TiTaAl4 (Amm2), (010) surface, 7.9 Å film / DFT (PBEsol) / electronic density of states near the Fermi level (within about 0.2 eV): 0.522 states/eV per atom
bcc Au(110), 4.6 Å slab / DFT-LDA / electronic density of states near the Fermi level (within about 0.2 eV): 0.334 states/eV per atom
CoNiGeSi(010) (P2_1/m, #11), 9.7 Å slab / DFT (PBE) / electronic density of states near the Fermi level (within about 0.2 eV): 0.471 states/eV per atom
Ge5Si2C(11-20) (P3m1, #156), 5.6 Å slab / r2SCAN meta-GGA (remark: doubtful) / electronic density of states near the Fermi level (within about 0.2 eV): 0.205 states/eV per atom
HfLiGa(11-20) (P-6m2, #187), 6.6 Å slab / DFT (PBEsol) / electronic density of states near the Fermi level (within about 0.2 eV): 1.118 states/eV per atom
BaCr2As2(101) (I4/mmm, #139), 11.8 Å slab / DFT (PBEsol) (remark: not the ground state) / electronic density of states near the Fermi level (within about 0.2 eV): 0.707 states/eV per atom / spin polarisation in the vicinity of the Fermi level: -13.47 % / largest local spin magnetic moment μ_spin: 3.095 μB
LuLa, (11-20)-oriented film, about 11 Å thick, with scandium in place of the outermost lanthanum / DFT-LDA / electronic density of states near the Fermi level (within about 0.2 eV): 1.901 states/eV per atom
TiNbO4(100) (Cmmm, #65), 6.6 Å slab / DFT (PBEsol) / electronic density of states near the Fermi level (within about 0.2 eV): 0.454 states/eV per atom
HfNi2Si2 (I4/mmm), (100) surface, 3.7 Å film / DFT (PBE) / electronic density of states near the Fermi level (within about 0.2 eV): 0.604 states/eV per atom
MoP (P-6m2), (11-20) surface, 6.4 Å film / DFT (PBE) / electronic density of states near the Fermi level (within about 0.2 eV): 0.749 states/eV per atom
MnCrGe2(110) (Fm-3m, #225), 6.2 Å slab / DFT-LDA / electronic density of states near the Fermi level (within about 0.2 eV): 0.913 states/eV per atom / spin polarisation in the vicinity of the Fermi level: -17.96 % / largest local spin magnetic moment μ_spin: 1.978 μB
FePd (R-3m) / DFT-LDA / electronic density of states near the Fermi level (within about 0.2 eV): 0.858 states/eV per atom / average v_F: 3.844 10⁵ m/s / spin polarisation in the vicinity of the Fermi level: -65.93 % / largest local spin magnetic moment μ_spin: 2.774 μB; vs experiment: FePd (CuAu (L1_0) type, ordered, P4/mmm): ordered moment = 2.9 μB (for Fe, extrapolated to 0 K, neutron diffraction and magnetization)
Zr2TaC3(10-10) (P-3m1, #164), 8.4 Å slab / r2SCAN meta-GGA / electronic density of states near the Fermi level (within about 0.2 eV): 0.319 states/eV per atom
HfZr2Ni3Al3 (Amm2, #38) / DFT (PBE) / electronic density of states near the Fermi level (within about 0.2 eV): 0.465 states/eV per atom
PdNiSi2(100) (Pmn2_1, #31), 6.8 Å slab / DFT (PBE) / electronic density of states near the Fermi level (within about 0.2 eV): 0.442 states/eV per atom
HfMoN2(11-20) (P-6m2, #187), 5.9 Å slab / DFT (PBE) / electronic density of states near the Fermi level (within about 0.2 eV): 0.631 states/eV per atom
SbAs (R3m, #160) / DFT-LDA / electronic density of states near the Fermi level (within about 0.2 eV): 0.086 states/eV per atom
orthorhombic Cu2GeSe3 (Imm2), (100) surface, 6.0 Å film / r2SCAN meta-GGA / electronic density of states near the Fermi level (within about 0.2 eV): 0.417 states/eV per atom
WNi(110) (P4/mmm, #123), 11.3 Å slab / DFT (PBEsol) (remark: doubtful) / electronic density of states near the Fermi level (within about 0.2 eV): 0.921 states/eV per atom
RuO2(110) (Pa-3, #205), 6.8 Å slab / DFT (PBE) / electronic density of states near the Fermi level (within about 0.2 eV): 0.599 states/eV per atom
NbS2 (P63/mmc), sheet, 2 layers / DFT (PBEsol) / electronic density of states near the Fermi level (within about 0.2 eV): 0.821 states/eV per atom
AuAl (Pnma, #62) / WC / electronic density of states near the Fermi level (within about 0.2 eV): 0.233 states/eV per atom
TaPtSi2 (Pmn21) / DFT (PBEsol) / electronic density of states near the Fermi level (within about 0.2 eV): 0.648 states/eV per atom
WMo2(10-10) (P-3m1, #164), 7.7 Å slab / r2SCAN meta-GGA / electronic density of states near the Fermi level (within about 0.2 eV): 0.779 states/eV per atom
Ru3Ni (Cmc21) / DFT (PBE) / electronic density of states near the Fermi level (within about 0.2 eV): 1.090 states/eV per atom
Y2Sc3N5, (100)-oriented film, ~10 Å thick ({211} of the parent cubic lattice), outermost Y replaced by In / DFT (PBEsol) / electronic density of states near the Fermi level (within about 0.2 eV): 0.501 states/eV per atom
Pb3Sn(0001) (P6_3/mmc, #194), 8.5 Å slab / r2SCAN meta-GGA / electronic density of states near the Fermi level (within about 0.2 eV): 0.888 states/eV per atom
IrPt4(001) (I4/m, #87), 3.9 Å slab / DFT-LDA / electronic density of states near the Fermi level (within about 0.2 eV): 1.602 states/eV per atom
SnGe(0001) (R-3m, #166), hydrogen-terminated film, 14.1 Å thick / DFT (PBE) (remark: doubtful) / electronic density of states near the Fermi level (within about 0.2 eV): 0.029 states/eV per atom
Ag, (0001)-oriented film, about 7 Å thick, with gold in place of the outermost silver / DFT-LDA / electronic density of states near the Fermi level (within about 0.2 eV): 0.307 states/eV per atom
CoNi2Si6(10-10) (P-3m1, #164), 13.1 Å slab / DFT-LDA / electronic density of states near the Fermi level (within about 0.2 eV): 0.280 states/eV per atom
CoSn2(101) (I4/mcm, #140), 4.1 Å slab / r2SCAN+rVV10 / electronic density of states near the Fermi level (within about 0.2 eV): 0.918 states/eV per atom